{"compound": "NaAlH4", "space_group": "P42/nmc", "measured": "NaAlH4 (I41/a): formation enthalpy -27 kcal/mol (298 K)", "method": "GGA-PBEsol", "E_form [eV/atom]": -0.07}
{"compound": "GeO₈SiSn₂", "space_group": "P2/m", "system": "+1.5% isotropic strain within the (001) plane", "method": "GGA-PBE", "longest Si bond length in the first coordination shell [angstrom]": 1.922, "ε⊥ (normal to the (001) plane) [%]": -1.649}
{"compound": "C₂Fe₁₃Pr₂Y", "space_group": "P6/mmm", "method": "GGA-PBE", "remark": "4f levels left out", "computed band gap on the k-point mesh, which may exceed the true gap (0 if below 0.1 eV) [eV]": 0.00}
{"compound": "AgLiSe", "space_group": "P4/nmm", "system": "with the lattice vectors of LiAgS", "method": "GGA-PBEsol", "average nearest-neighbor distance [angstrom]": 2.514, "avg. NN distance at the Se site (9 neighbors) [angstrom]": 2.613}
{"compound": "Li2SnWO6", "space_group": "R3", "method": "PET-OMat-S (machine-learned potential)", "GH [GPa]": 88.13, "Young's modulus (Voigt–Reuss–Hill average) [GPa]": 215.5, "elastic modulus C11 [GPa]": 233.8, "elastic modulus C12 [GPa]": 52.30, "elastic modulus C13 [GPa]": 88.36, "elastic modulus C33 [GPa]": 244.6}
{"compound": "Al₄In₄N₁₂ScY₃", "space_group": "P3m1", "method": "HSE", "computed minimum direct band gap [eV]": 2.855}
{"compound": "BiCaMg₂P", "space_group": "P3m1", "system": "+1.2% isotropic strain within the (112̄0) plane", "method": "LAK", "computed minimum direct band gap [eV]": 0.969}
{"compound": "Al₂NiTi", "space_group": "I4/mmm", "system": "+4.5% uniaxial deformation along [001], cell otherwise fixed", "method": "BLYP", "density of states within about 0.2 eV of the Fermi energy [states/eV per atom]": 0.960, "average Fermi velocity [10⁵ m/s]": 2.359, "near-EF spin polarization [%]": 17.18, "maximum atom-resolved spin moment [μ_B]": 0.978}
{"compound": "ordered AlSe₀.₅S₀.₅", "system": "2D slab", "method": "PBE+D4", "IP [eV]": 5.98}
{"compound": "N₃Ta₂Ti", "space_group": "I4/mmm", "method": "GGA-PBEsol", "E_form [eV/atom]": -1.39}
{"compound": "NbSSe", "system": "2D slab", "method": "GGA-PBEsol", "remark": "doubtful", "electron work function [eV]": 5.68}
{"compound": "Ga3AlO6", "space_group": "R3", "system": "+1% biaxial strain in the (0001) plane", "method": "LDA", "mean atomic volume [A^3/atom]": 9.4}